According to r2SCAN molecular dynamics, a recoiling Si atom in Si in Fd-3m (bonded to 4 Si, 144-atom cell at 0 K, kicked along [-1 -0.52 -0.09], 43° from pointing at a bonded neighbour, on a line that passes 1.2 Å from the Si atom 3.7 Å ahead, one trajectory after a recoil of 35.7 eV) has a recoil atom displacement after 3.62 fs of 0.56 Å, a recoil atom displacement after 5.11 fs of 0.78 Å, a recoil atom displacement after 7.42 fs of 1.12 Å, a recoil atom displacement after 11.48 fs of 1.67 Å, a recoil atom displacement after 16.51 fs of 2.34 Å and a recoil atom displacement after 24.59 fs of 3.18 Å. At the r2SCAN molecular dynamics level, a PKA on the N sublattice of Si3N4 (trisilicon tetranitride) (β-Si3N4 structure, on a threefold axis, bonded to 3 Si, 182-atom cell at 0 K, kicked along [-0.81 1 -0.19 -0.42], 18° from pointing at a bonded neighbour, on a line that passes 0.6 Å from the Si atom 1.6 Å ahead, one trajectory after a recoil of 32.6 eV) shows a recoil atom displacement after 26.92 fs of 2.20 Å, a recoil atom displacement after 38.41 fs of 2.79 Å, a recoil atom displacement after 57.92 fs of 3.31 Å, a recoil atom displacement after 87.71 fs of 3.20 Å, a recoil atom displacement after 130.21 fs of 2.80 Å and a recoil atom displacement after 197.01 fs of 3.36 Å. At the r2SCAN molecular dynamics level, a recoiling C atom in SiC in F-43m (bonded to 4 Si, 184-atom cell at 0 K, kicked about 3° off [110], 33° from pointing at a bonded neighbour, on a line that passes 0.2 Å from the C atom 3.1 Å ahead, one trajectory after a recoil of 24.8 eV) shows a recoil atom displacement after 2.25 fs of 0.44 Å, a recoil atom displacement after 3.39 fs of 0.65 Å, a recoil atom displacement after 5.19 fs of 0.92 Å, a recoil atom displacement after 7.29 fs of 1.18 Å, a recoil atom displacement after 11.31 fs of 1.64 Å and a recoil atom displacement after 16.66 fs of 2.18 Å. According to r2SCAN molecular dynamics, a PKA on the O sublattice of Al2O3 (aluminum(III) oxide) (corundum structure, bonded to 4 Al, 190-atom cell at 0 K, kicked about 3° off [10-10], 39° from pointing at a bonded neighbour, on a line that passes 0.2 Å from the O atom 2.9 Å ahead, one trajectory after a recoil of 56.3 eV) has a recoil atom displacement after 312.95 fs of 4.79 Å. According to r2SCAN molecular dynamics, a recoiling O atom in SiO2 (α-quartz structure, bonded to 2 Si, 180-atom cell at 0 K, kicked along [1 -0.75 -0.25 0.2], 66° from pointing at a bonded neighbour, on a line that passes 1.4 Å from the O atom 3.0 Å ahead, one trajectory after a recoil of 17.2 eV) (remark: may be off, as a trajectory didn't conserve energy well) has a recoil atom displacement after 3.14 fs of 0.45 Å, a recoil atom displacement after 3.95 fs of 0.56 Å, a recoil atom displacement after 5.58 fs of 0.78 Å, a recoil atom displacement after 8.15 fs of 1.12 Å, a recoil atom displacement after 13.05 fs of 1.66 Å and a recoil atom displacement after 19.73 fs of 2.20 Å. According to r2SCAN molecular dynamics, a PKA on the N sublattice of Si2N2O (disilicon dinitride oxide) (sinoite structure, axes c < b < a, bonded to 3 Si, 200-atom cell at 0 K, kicked along [0.34 0.45 -1], 51° from pointing at a bonded neighbour, on a line that passes 1.3 Å from the Si atom 1.1 Å ahead, one trajectory after a recoil of 17.2 eV) has a recoil atom displacement after 26.46 fs of 2.28 Å, a recoil atom displacement after 40.92 fs of 2.73 Å, a recoil atom displacement after 58.09 fs of 3.01 Å, a recoil atom displacement after 89.67 fs of 3.49 Å, a recoil atom displacement after 130.79 fs of 3.86 Å and a recoil atom displacement after 196.26 fs of 3.40 Å. According to r2SCAN molecular dynamics, a recoiling O atom in MgO in Fm-3m (bonded to 6 Mg, 184-atom cell at 0 K, kicked along [-0.38 0.53 1], 33° from pointing at a bonded neighbour, on a line that passes 1.1 Å from the Mg atom 1.8 Å ahead, one trajectory after a recoil of 35.7 eV) has a recoil atom displacement after 2.71 fs of 0.56 Å, a recoil atom displacement after 3.8 fs of 0.77 Å, a recoil atom displacement after 5.49 fs of 1.08 Å, a recoil atom displacement after 8.62 fs of 1.56 Å, a recoil atom displacement after 12.32 fs of 2.05 Å and a recoil atom displacement after 19.3 fs of 2.66 Å. According to r2SCAN molecular dynamics, a PKA on the As sublattice of GaAs (gallium monoarsenide) in F-43m (bonded to 4 Ga, 144-atom cell at 0 K, kicked along [0.17 -1 0.01], 48° from pointing at a bonded neighbour, on a line that passes 1.6 Å from the Ga atom 4.4 Å ahead, one trajectory after a recoil of 15.7 eV) has a recoil atom displacement after 59.62 fs of 2.84 Å, a recoil atom displacement after 91.76 fs of 3.52 Å, a recoil atom displacement after 133.45 fs of 3.99 Å, a recoil atom displacement after 200.95 fs of 4.76 Å, a recoil atom displacement after 305.5 fs of 5.37 Å and a recoil atom displacement after 455.5 fs of 4.97 Å.